* TiSnS₃Se, neutral S vacancy (site 2 of 3) in a sheet, 36-atom cell: optB88-vdW (remark: doubtful) workfunction 6.0 eV
* silver copper tin sulfide Ag₂CuSnS₄ (I4̄), substitutional Bi on the Sn site, 1 in 4: HSE06 ΔE_sub 1.0 eV
* cadmium zinc selenide Cd₅ZnSe₆ (P3m1), neutral Se vacancy (site 5 of 6), 36-atom cell: DSH theoretical max. energy gap near EF 1.892 eV, theoretical HOMO-LUMO gap 1.892 eV
* TlCdF₂Br (P4mm), two-dimensional (2D) nanosheet, 1 layer: r²SCAN+rVV10 mean NN distance 2.389 Å, thickness excluding van der Waals radii 5.128 Å, cell length a 3.991 Å
* Ca2MnO4 (Pbam), (010) surface, 4.6 Å film: MACE-MPA-0 (machine-learned potential) specific surface energy 1.5 J/m²
* VMo4Si3, (101) film, about 11 Å thick (on the ordered crystal's own axes), with W for the outermost Mo: PBEsol mean NN distance 2.495 Å, thickness excluding van der Waals radii 9.372 Å, substituent–host NN distance in the slab 2.528 Å
* RbNbI₂Cl₄ (P1̄): PET-OMAD-S (machine-learned potential) heat of formation -1.3 eV atom⁻¹
* Fe-Co-Ni compound Fe₂CoNi (R3m), (112̄0)-oriented surface, 3.7 Å film: r2SCAN net magnetic moment μ 2.2 μB/atom
* K2NiF4-type dicalcium silicate (I4/mmm), substitutional Pd on the Ca site, 1 in 10: PET-OMat-S (machine-learned potential) ΔE_sub 7.3 eV
* Cd-Y-Cu compound CdYCu (P6̄2m): HSEsol average volume per atom 20 Å^3/atom
* Sn2Si5 (C2/m), (001) surface, 9.2 Å film, hydrogen-capped: HSE06 theoretical min. direct gap 1.378 eV, surface energy referenced to the bulk and molecular H₂ 0.349 J/m²
* gallium aluminum phosphide GaAl₅P₆ (P31m), neutral Ga-on-Al antisite defect (site 1 of 2), 36-atom cell: r2SCAN average nearest-neighbor outward relaxation at the defect site 0.000 Å, max. displacement of host atoms 0.005 Å
* Ni-Cu-Au compound Ni₈CuAu₂ (C2/m): PET-OMat-S (machine-learned potential) Hill-averaged shear modulus GH 62.53 GPa, Hill Young's modulus EH 168.3 GPa, maximum zone-centre phonon frequency ω_max of the modelled cell 254.3 1/cm, enthalpy of mixing ΔH_mix from the C2/m end members Ni₈Cu₃ and Ni₈Au₃ -5.446 meV per atom, Poisson's ratio (Hill) 0.346, longitudinal wave velocity of the polycrystalline aggregate 4.804 km/s
* strontium calcium selenide SrCa₃Se₄ (Imma): PET-OMat-S (machine-learned potential) Hill-averaged shear modulus GH 30.68 GPa, Hill Young's modulus EH 75.19 GPa, maximum zone-centre phonon frequency ω_max of the modelled cell 202.5 1/cm, Poisson's ratio (Hill) 0.226, longitudinal wave velocity of the polycrystalline aggregate 4.703 km/s, shear sound speed (polycrystalline) 2.800 km/s
* scandium aluminate perovskite (Pnma), substitutional Ge on the Al site, 25% Ge: HSE06 cell length a 5.268 Å, unit cell dimension b 7.412 Å, c-axis lattice parameter 4.968 Å, average of the 6 shortest interatomic distances from the doping site 2.039 Å, volume change per atom 4.870 %
* Ba3PtPd4Au4 (P2): HSE06 heat of formation -0.7 eV atom⁻¹
* Sc-Cu-Ga compound Sc₃Cu₆Ga₅ (C2/m): HSE06 N(E) within ~0.4 eV of EF 0.387 states/eV per atom
* Au5Ag4Zn4 (P-1): AM05 (remark: doubtful) N(E) within ~0.4 eV of EF 0.310 states/eV per atom
* Ti₂MnRh₂CuGa₂ (P4̄m2), neutral Cu vacancy, 32-atom cell: PBEsol N(E) within ~0.4 eV of EF 0.468 states/eV per atom
* Mg5In (C2/m), Al substituting for Mg (site 3 of 3), 1 in 45: r2SCAN ΔE_sub 0.2 eV
* gallium dibromide, thin film exposing the (001) face, about 10 Å thick, with I for the outermost Br: TASK electron affinity (EA) 3.0 eV
* calcium nickel carbide Ca₂NiC₂ (P3̄m1), (010)-oriented surface, 6.6 Å film: HSE06 (remark: doubtful: it includes the strain energy of another functional's geometry) specific surface energy 0.6 J/m²
* La-Ni-Cu compound La₃Ni₇Cu₂ (C2/m): PBEsol (remark: doubtful: it relaxed to a cell whose proportions differ from the given one's by over 8%) bulk modulus 127 GPa
* ScPt2Zn2Ga2 (R-3m), (0001) surface, 6.9 Å film: r2SCAN specific surface energy 1.3 J/m²